First-principles data

MoCl5 adsorbed on a full inhibitor layer of acetylacetone (enol) (bound by Hacac + OH* → C5H7O2* + H2O; 3.3 per nm²) on amorphous HfO2 surface bearing 6.7 OH groups per nm² (10 Pa gas pressure, 1.19 nm² cell) was studied in transition-state theory on r2SCAN+rVV10 (remark: not checked against measurements; an electron may have moved between the precursor and the surface; one patch of a glass that a learned potential made; the adsorbed precursor is ionized, so this holds only at about one per cell; with estimated vibrations), where its lg θeq for molecular adsorption at 400 °C, with no reactions considered equals -6.2. Tetrakis(dimethylamido)hafnium adsorbed on a full inhibitor layer of 1,3-diisopropylimidazol-2-ylidene (bound by IiPr → C9H15N2* + ½ H2; 1.9 per nm²), less one molecule per cell, on clean Ru(0001) (surface cell area 1.57 nm²) was studied in r2SCAN+rVV10 (remark: it binds more strongly between the inhibitors), where its d(H_ads–Ru_surf), shortest equals 2.26 Å, its height of the precursor's Hf relative to the undisturbed layer's topmost non-H atom equals 1.3 Å and its adsorbate net charge from Bader analysis equals -0.05 e.